[transition-state theory on HSE06-D3(BJ)//r²SCAN+rVV10] β-Si3N4(0001) with a mixed termination of 6.0 NH2 nm⁻² and 6.0 NH nm⁻², etch step (*N)ZrF3 + HF(g) + H2O(g) → *NH + H2O(g) + ZrF4(g) (HF breaking the last Zr-N back bond, with H2O as the proton's relay; once the site has reacted with 2 HF; Zr in place of the reacting Si atom; the site also has a dative bond to *NH2), 1.50 nm² supercell (remark: r2SCAN+rVV10 missed its lab check on barriers; a higher saddle may lie on the way; the products lie above the transition state): log₁₀ of the surface reaction rate constant k (s⁻¹) from the adsorbed state at 25 °C = -6.3, log₁₀ of the surface reaction rate constant k (s⁻¹) from the adsorbed state at 250 °C = 1.7, log₁₀ of the surface reaction rate constant k (s⁻¹) from the adsorbed state at 600 °C = 5.9